Compound, Symmetry, Case, Functional, Remark, Result
MoO2Se, "P4/mmm, no. 123", at 15 GPa, GGA-PBEsol, doubtful, N(E) within ~0.2 eV of E_F 0.159 states/eV per atom; mean carrier speed at the Fermi energy 4.775 10⁵ m/s
Na6ZnCd2, "C2/m, no. 12", -, GGA-PBE, -, N(E) within ~0.2 eV of E_F 0.480 states/eV per atom; G_Hill 6.40 GPa; VRH-averaged elastic modulus E 17.02 GPa; Poisson's ratio from the Hill-averaged bulk and shear moduli 0.330; v_L (polycrystal) 3.032 km s⁻¹; polycrystalline shear wave velocity 1.527 km s⁻¹